formula & space group & theory & remark & result \\
\hline
RbTlBr4 & Pnna & r²SCAN+rVV10 & - & mean Bader atomic volume of rubidium 28.1 Å^3; mean Bader atomic volume of thallium 23.8 Å^3; mean Bader atomic volume of bromine 41.5 Å^3 \\
Ga2ZnIr & Cmcm & DFT-r2SCAN & metallic, and in good metals electrons carry most of the heat & Pugh ratio (K/G) 2.40; longitudinal sound velocity v_L 4.41 km/s; shear wave velocity 2.28 km/s; mean sound velocity v_m 2.56 km/s; Debye temperature θ_D 308 K; κ_ph,min 0.82 W/mK \\